Calculations on Co4As4SeS3 in R3 with TASK yield a computed band gap of 1.08 eV.
With LDA, we obtain for monoclinic GaSn3C3N in Pm, No. 6 a computed smallest direct gap of 0.568 eV.
With MEAM (force field), we obtain for cubic PdAl2 in Fm-3m, No. 225 ((001) in-plane biaxial strain of +2.4%) (remark: without LO-TO splitting) a top optical phonon of 351 cm-1.
Calculations on trigonal HfSn2O6 in P-31m, No. 162 with PBEsol yield an energy of formation of -2.25 eV/atom.
Calculations on rhombohedral KTlPb2Br6 in R3, No. 146 with PET-MAD-S 1.6 (machine-learned potential) yield a volume of 38.5 Å³/atom.
With TPSSh, we obtain for tetragonal MgAg2TiSe4 in I-4, No. 82 (+1.5% shear, axes [110] and [001]) a computed band gap of 1.77 eV.
Calculations on GaB2P3 in P3m1 (at 16 GPa) with r2SCAN yield a lowest optical phonon at the zone centre (negative if imaginary) of 101.4 cm⁻¹.
With PBEsol, we obtain for trigonal TaTi4VC3 in P3m1, No. 156 a lowest optical phonon at the zone centre (negative if imaginary) of -85.54 cm⁻¹.